Q: What does PBEsol (partly with r2SCAN force constants) + T-matrix and Boltzmann transport give for Bi_{Si} in 4H-silicon carbide (#186) (4H polytype, hexagonal (h) Si site, charge +1, no free-carrier scattering, averaged over directions) (remark: the same calculation in r2SCAN missed its lab check on dopants that give free carriers; the defect's scattering is probably a little low; from a small supercell, whose images affect the defect strongly)?
A: The k_L (300 K, defect conc. 1e17 cm⁻³) is 417 W/mK, the phonon thermal conductivity at 300 K and a defect density of 1 × 10¹⁸ cm⁻³ is 378 W/mK, the lattice heat conductivity for 1 × 10¹⁹ defects per cubic centimeter at 300 K is 276 W/mK and the κ_ph (T = 300 K, N_def = 1 × 10²⁰ cm⁻³) is 128 W/mK.